Simulation summary

We ran band alignment (HSE06, as a correction to r2SCAN+rVV10) on the (20-1) surface of GeWO4 [C2/m] (against: TiO2) and found that its HSE06 conduction band offset relative to rutile TiO2 is 1.37 eV, its energy barrier for hole transfer from rutile-phase TiO2 calculated with HSE06 is -3.68 eV and its HSE06 minimum band offset relative to rutile TiO2 is -3.68 eV.
We ran band alignment (HSE06, as a correction to r2SCAN) on the (10-10) surface of CdGa3As3Te [P63mc] (against: TiO2) and found that its HSE06 conduction band offset relative to rutile TiO2 is 0.77 eV, its energy barrier for hole transfer from rutile-phase TiO2 calculated with HSE06 is -3.17 eV and its HSE06 minimum band offset relative to rutile TiO2 is -3.17 eV.
When the (001) facet of SnCuKSe3 [C2/c] (against: TiO2) is calculated with band alignment (HSE06, as a correction to r2SCAN+rVV10), the HSE06 conduction band offset relative to rutile TiO2 is 1.39 eV, the energy barrier for hole transfer from rutile-phase TiO2 calculated with HSE06 is -3.88 eV and the HSE06 minimum band offset relative to rutile TiO2 is -3.88 eV.